{"formula": "orthorhombic RuMo5Nb6(0 0 1) surface", "sg": "Immm, orthorhombic", "case": "thickness t = 20.3 Å", "xc": "MS-PBEl", "DOS within ~0.2 eV of EF [states/eV per atom]": 0.692}
{"formula": "trigonal ordered Cd0.375Hg0.25Zn0.375S", "sg": "P3m1, trigonal", "case": "neutral Cd(i) defect, 48-atom cell, μi = μi(pure element)", "xc": "HSE06", "defect formation enthalpy ΔHf [eV]": 1.7}
{"formula": "monoclinic Mo3Ta(1 0 0) surface", "sg": "C2/m, monoclinic", "case": "thickness t = 4.7 Å", "xc": "r²SCAN", "calculated band gap [eV]": 0.0}
{"formula": "trigonal ordered AlAs0.25Sb0.75", "sg": "P3m1, trigonal", "xc": "TASK", "calculated largest Eg near the Fermi energy [eV]": 1.514, "calculated occupied-unoccupied gap [eV]": 1.514}
{"formula": "monoclinic AlZr2Si2(0 1 0) surface", "sg": "C2/c, monoclinic", "case": "thickness t = 7.8 Å", "xc": "r²SCAN", "average nearest-neighbor distance ⟨dNN⟩ [Å]": 2.565, "film thickness t from the outermost nuclear positions [Å]": 6.598, "minimum distance between any two atoms [Å]": 2.392}
{"formula": "tetragonal Ga4Ti2La(1 0 0) surface", "sg": "I4/mmm, tetragonal", "case": "thickness t = 10.3 Å", "xc": "HISS", "DOS within ~0.2 eV of EF [states/eV per atom]": 0.679}
{"formula": "monoclinic AuTlI6(0 1 0) surface", "sg": "C2/m, monoclinic", "case": "thickness t = 11.2 Å", "xc": "PBEsol", "surface energy [J/m²]": 0.1}
{"formula": "Cu2HgI4", "sg": "P-42m", "case": "Al substituting for Hg, 1 in 4", "xc": "PBEsol", "energy of substitution [eV]": 0.0}
{"formula": "Sc3GaCN", "sg": "P-3m1", "case": "Zn substituting for Ga, 1 in 6", "xc": "r²SCAN", "unit-cell edge length a [Å]": 3.249, "mean distance between the dopant and its 12 nearest neighbours [Å]": 3.170}
{"formula": "tetragonal AgPd3S4", "sg": "P4_2/m, tetragonal", "case": "B(S) defect, sublattice concentration 1/16", "xc": "r²SCAN", "energy of substitution [eV]": 2.5}
{"formula": "Ir3In7", "sg": "Im-3m", "case": "neutral In interstitial, 40-atom cell", "xc": "AM05", "remark": "doubtful", "total spin magnetic moment of the cell [Bohr magnetons]": 0.348, "largest single-site spin moment (m_max) [Bohr magnetons]": 0.042}
{"formula": "rhombohedral YLaGeSe", "sg": "R3m, rhombohedral", "case": "Si(Ge) defect, sublattice concentration 1/7", "xc": "r²SCAN", "unit-cell edge length a [Å]": 4.263, "c lattice constant [Å]": 21.01, "mean distance between the dopant and its 6 nearest neighbours [Å]": 2.961, "atomic volume change ΔΩ/Ω0 [%]": -0.109}
{"formula": "monoclinic ordered MgSiP1.5As0.5", "sg": "C2, monoclinic", "case": "Te(P) defect (site 2 of 2), sublattice concentration 1/12", "xc": "SevenNet-0+D3(BJ) (machine-learned potential)", "energy of substitution [eV]": 0.2}
{"formula": "tetragonal U2N2Te", "sg": "I4/mmm, tetragonal", "xc": "LDA", "magnetization M [μB per atom]": 0.8}
{"formula": "monoclinic InBa2Te4", "sg": "P2_1/m, monoclinic", "xc": "PET-OMAD-S (machine-learned potential)", "cell volume per atom [A^3/atom]": 37}
{"formula": "triclinic ordered Cs0.5Rb1.5Cd2OSe2", "sg": "P1, triclinic", "xc": "SevenNet-0 (machine-learned potential)", "ΔEf [eV per atom]": -1.0}
{"formula": "orthorhombic PtMoHf2Si2", "sg": "Pmn2_1, orthorhombic", "xc": "HSE06", "remark": "doubtful: it includes the strain energy of another functional's geometry", "ΔEf [eV per atom]": -0.9}
{"formula": "ScGeSe3", "sg": "Cmc21", "case": "sheet, 2 layers", "xc": "HSEsol", "calculated band gap [eV]": 0.0}
{"formula": "monoclinic silicon monotelluride", "sg": "C2, monoclinic", "xc": "r2SCAN+D3(BJ)", "cell volume per atom [A^3/atom]": 31}
{"formula": "cubic NaFr2AsBr6", "sg": "Fm-3m, cubic", "xc": "LDA", "calculated largest Eg near the Fermi energy [eV]": 2.343, "calculated occupied-unoccupied gap [eV]": 2.343}
{"formula": "tetragonal ordered BaRuAs0.75P0.25", "sg": "I4mm, tetragonal", "xc": "HSE06", "cell volume per atom [A^3/atom]": 28}
{"formula": "orthorhombic Mg4Ba4As3PO2", "sg": "Amm2, orthorhombic", "xc": "HSE06", "cell volume per atom [A^3/atom]": 23}
{"formula": "orthorhombic AlPd2La5", "sg": "Fmmm, orthorhombic", "xc": "MS1", "DOS within ~0.4 eV of EF [states/eV per atom]": 1.062}
{"formula": "tetragonal ordered In0.5Ga0.375Al0.125Se", "sg": "P-42m, tetragonal", "case": "Cd(In) defect, sublattice concentration 1/8", "xc": "PBEsol", "energy of substitution [eV]": 0.6}
{"formula": "tetragonal titanium disulfide", "sg": "I4_1/amd, tetragonal", "case": "Au(Ti) defect, sublattice concentration 1/8", "xc": "PBEsol", "unit-cell edge length a [Å]": 6.836, "c lattice constant [Å]": 9.686, "mean distance between the dopant and its 6 nearest neighbours [Å]": 2.455, "atomic volume change ΔΩ/Ω0 [%]": 1.962}
{"formula": "ThOI2", "sg": "R3m", "case": "neutral I vacancy (site 2 of 2), 28-atom cell", "xc": "r2SCAN+D3(BJ)", "average outward breathing displacement of the defect's nearest neighbours [Å]": -0.037, "largest displacement of a host atom [Å]": 0.212}
{"formula": "Sc3InGaN5", "sg": "R3m", "case": "Sn substituting for In, 1 in 4", "xc": "HSE06", "calculated largest Eg near the Fermi energy [eV]": 1.542, "calculated occupied-unoccupied gap [eV]": 0.000}
{"formula": "Ag4Al5", "sg": "P-1", "xc": "r²SCAN", "calculated band gap [eV]": 0.0}
{"formula": "tetragonal MoW2Ta3", "sg": "P4/mmm, tetragonal", "xc": "PBEsol", "lowest optical-branch frequency at the BZ center (negative for an imaginary mode) [cm⁻¹]": 70.08}
{"formula": "LaZnAs2", "case": "(100) film, about 8 Å thick (on the ordered crystal's own axes), with Ag for the outermost Zn", "xc": "HSE06", "remark": "doubtful: this k-mesh is coarse for a metal", "E_vac − EF [eV]": 3.5}
{"formula": "monoclinic MnCuNaSe2", "sg": "Cm, monoclinic", "case": "Pb(Cu) defect, sublattice concentration 1/6", "xc": "r²SCAN", "total spin magnetic moment of the cell [Bohr magnetons]": 1, "largest single-site spin moment (m_max) [Bohr magnetons]": 4.339}
{"formula": "rhombohedral V9Ti4", "sg": "R-3m, rhombohedral", "case": "neutral v(Ti) defect (16-fold site), cell size N_atoms = 52", "xc": "PBEsol", "DOS within ~0.4 eV of EF [states/eV per atom]": 1.516}